First-principles data

AlGa3N3As [Cm, no. 8] / HSE06 / volume: 13.6 Å³/atom
Ni3PdZn8 [Pm-3m, no. 221] / GGA-PBEsol / minimum optical phonon frequency ω_min at the Γ point (imaginary modes negative): 62.30 cm^-1
CuAsSe [P-3m1, no. 164] / HSE06 / N(E) within ~0.2 eV of E_F: 0.226 states/eV per atom
CoAl2 [Fm-3m, no. 225] / SevenNet-l3i5 (machine-learned potential) / minimum optical phonon frequency ω_min at the Γ point (imaginary modes negative): 252.1 cm^-1
Na2LiRhCl6 [R3], +1.6% uniaxial strain along [0001], other dimensions held / DD-r2SCANH / calculated min. direct gap: 5.702 eV
CuPbBi [F-43m] / GGA-PBEsol / elastic stiffness c44: 6.77 GPa / Poisson's ratio (Voigt–Reuss–Hill average): 0.392 / polycrystalline longitudinal sound velocity: 2.798 km/s / transverse elastic wave velocity in the polycrystal: 1.178 km/s / Debye temperature (elastic): 135.7 K
pentacopper silicide (Cu5Si) [P-62m, no. 189], ε = -3% along [11-20], all other strain components zero / GGA-PBEsol / minimum optical phonon frequency ω_min at the Γ point (imaginary modes negative): 118.2 cm^-1
palmierite-type barium orthovanadate / HSE06 / formation energy from the elements: -2.98 eV atom⁻¹